First-principles data

Task: estimate the GGA-PBEsol result for Sc2O2Se (I4/mmm, #139).
Answer: B0 106 GPa

Q: What does PET-OMat-S (machine-learned potential) give for Sr2CrVO6 (P4/mmm, #123) (remark: not the ground state)?
A: The B0 is 143 GPa.

Task: estimate the SevenNet-l3i5 (machine-learned potential) result for GeSi2C2Sn (P3m1, #156).
Answer: B0 111 GPa

Task: estimate the PET-OMat-S (machine-learned potential) result for Ge2Si3C3Sn2 (R3m, #160).
Answer: B0 99 GPa